{"compound": "α-cristobalite SiO2(101) with 4.9 single silanols per nm²", "system": "band of the scissor of CH2 bonded to C and O (3 modes per cell) at the reacting site after the step O-H* + Hf(OEt)4 → O-Hf(OEt)3* + EtOH, 1.6 nm² cell", "method": "r2SCAN+rVV10", "remark": "not checked against measurements; the product may have lower forms", "infrared intensity per cell for polarization perpendicular to the surface [km/mol]": 2.4}